DFT results

DFT (r2SCAN) predicts that a Si vacancy with added 4 H near the interface of HfO2/SiO2 on Si0.75Ge0.25(001) strained to Si (3.1 Å into the Si0.75Ge0.25 from interface 1, the upper (001) face of Si0.75Ge0.25 against SiO2) (remark: one site in one model; the defect moves or rebonds away from this site; not checked against measurements) has a binding energy (positive if bound) relative to 4 separate atoms of interstitial H 6.6 Å into the Si0.75Ge0.25 (Fermi level at mid-gap of Si0.75Ge0.25) of 8.96 eV and a binding energy (positive if bound) relative to 4 separate atoms of interstitial H 6.6 Å into the Si0.75Ge0.25 (Fermi level at the CBM of Si0.75Ge0.25) of 7.32 eV.